Calculated properties

4H-CSi [No. 186], C self-interstitial, 4H polytype, charge 0, Cs symmetry, local vibrational mode: the 3rd highest of 4, mostly of atoms other than the defect's C / r²SCAN (remark: the ground state's spin is unsure) / ¹²C→¹³C isotope shift of the harmonic frequency for one C atom 1.36 Å from the defect's C: -30.6 cm^-1